Computed values

Task: estimate the r²SCAN+rVV10 result for (2,4-dimethylpentadienyl)(ethylcyclopentadienyl)ruthenium adsorbed on bare θ-TaN(0001), ending in Ta (coverage 1.12 per nm², intact) (remark: the program warned about an electronic state; partly dissociated, with a bond stretched by over 18%; the surface is metastable, as it has a lower form; at best metastable, as a reacted form is lower in r2SCAN+rVV10).
Answer: d$_{min}$(Ru_ads-Ta_surf) 2.69 Å, d$_{min}$(C_ads-Ta_surf) 2.21 Å, d$_{min}$(H_ads-Ta_surf) 1.96 Å, largest Δr(Ru–C) upon adsorption 0.949 Å, largest Δr(C–H) upon adsorption 0.128 Å and largest-magnitude change in C-C bond length on adsorption (signed) 0.076 Å